Calculated properties

1. CH$_2$OH* → CH$_2$* + OH* on Ir(100): RPBE//rev-vdW-DF2 (remark: not checked against measurements) reaction energy with each species adsorbed separately -0.53 eV
2. surface reaction HCOOH* → CHOH* + O* over Rh(111) at a Me-amd coverage of 2.5 per nm², 1.57 nm² cell, Me-amd: N,N'-dimethylacetamidinate: r2SCAN+rVV10//rev-vdW-DF2 (remark: not checked against measurements; the slab's lower magnetic state isn't used) reaction energy with each species adsorbed separately 0.05 eV
3. reaction H2* → 2 H* on Al-terminated RuAl(100) precovered with 3.7 N(CH3)2 per nm², supercell area of 1.07 nm²: optB88-vdW//rev-vdW-DF2 (remark: not checked against measurements; the layer rearranges into a lower form than its reference; the layer has a lower arrangement that the search missed) reaction energy with each species adsorbed separately -0.28 eV